Computed values

| Compound | Space group | Theory | Result | experimental value |
|---|---|---|---|---|
| wurtzite LiI | - | r²SCAN+rVV10 | crystal density 3.46 g/cc; energy relative to competing phases -937 meV atom⁻¹; cohesive energy (E_coh) 2.90 eV/atom | LiI (Fm-3m): density 4.08 g/cm³ (theoretical density), cohesive energy 536.62 kJ/mol (298 K) |
| NaZnP7 | #1 | r²SCAN+rVV10 | crystal density 2.82 g/cc; cohesive energy (E_coh) 3.26 eV/atom | - |